Calculated properties

Experimentally, ZnO (P63mc) has a formation enthalpy of -83.17 kcal/mol (powder, 298 K, inactive, BET 0.5 m2/g). r2SCAN+U gives rocksalt zinc oxide a formation energy of -1.61 eV per atom.
r2SCAN+U predicts that IrFe2MnO6 (Pna2_1) has a formation energy of -1.48 eV per atom.
r²SCAN predicts that V3Sc5Ca (P2_1/c) has a formation energy of 0.08 eV per atom.
r²SCAN predicts that VBaSe4 (R-3c) has a formation energy of -1.24 eV per atom.
r²SCAN gives tetragonal TcSrO3 a formation energy of -2.43 eV per atom.
r2SCAN+rVV10 gives ZnGeSb2 (Pmma) a formation energy of 0.00 eV per atom.
r²SCAN predicts that Tl5Au2Tc (P321) has a formation energy of 0.02 eV per atom.
r2SCAN+rVV10 predicts that GeSeS3 (P1) has a formation energy of -0.22 eV per atom.
r²SCAN predicts that Nb7S8 (P3m1) has a formation energy of -1.17 eV per atom.
r²SCAN gives Ba3RuO5 (P4/ncc) a formation energy of -2.25 eV per atom.
In experiments on P4O10 (phase not stated), the formation enthalpy is -713.2 kcal/mol (298 K, relative to white phosphorus). r2SCAN+rVV10 predicts that P2O5 (Pnma) has a formation energy of -2.13 eV per atom.
r²SCAN gives CuGa2Si2N5 (Cc) a formation energy of -0.76 eV per atom.